HSE06 with spin-orbit coupling where it matters, at 300 K predicts that BaSiS₃ (space group P2₁/c, No. 14) has a density of states effective mass for electrons mde with the HSE06 hybrid functional of 2.32 m_0.
HSE06 with spin-orbit coupling where it matters, at 300 K gives Mg₃Se₂S (space group Cc, No. 9) a density of states effective mass for electrons mde with the HSE06 hybrid functional of 0.23 m_0.